Computed values

PET-OMat-S (machine-learned potential) gives tetragonal Pd2Co3Fe5 (P4/mmm) (remark: without LO-TO splitting) a maximum zone-center phonon frequency (no LO-TO splitting) of 268 cm⁻¹. DFT (PBEsol) gives trigonal Sn2GeSi (P-3m1) (remark: without LO-TO splitting) a maximum zone-center phonon frequency (no LO-TO splitting) of 327 cm⁻¹. DFT (PBEsol) gives MgSbSe2Br (C2/m) (remark: without LO-TO splitting) a maximum zone-center phonon frequency (no LO-TO splitting) of 286 cm⁻¹. PET-MAD-S 1.6 (machine-learned potential) gives monoclinic In4NP2As (Cm) (remark: without LO-TO splitting) a maximum zone-center phonon frequency (no LO-TO splitting) of 487 cm⁻¹. MACE-MPA-0 (machine-learned potential) predicts that rhombohedral Ga2Fe3 (R-3m) (remark: without LO-TO splitting) has a maximum zone-center phonon frequency (no LO-TO splitting) of 263 cm⁻¹. DFT (PBEsol) predicts that tetragonal Bi4Rh (P4/nbm) (remark: without LO-TO splitting) has a maximum zone-center phonon frequency (no LO-TO splitting) of 136 cm⁻¹. PET-OMAD-S (machine-learned potential) predicts that orthorhombic GaHf3N (Cmcm) (remark: without LO-TO splitting) has a maximum zone-center phonon frequency (no LO-TO splitting) of 520 cm⁻¹. rVV10 gives monoclinic SnMn2S6 (C2/m) (remark: without LO-TO splitting) a maximum zone-center phonon frequency (no LO-TO splitting) of 335 cm⁻¹.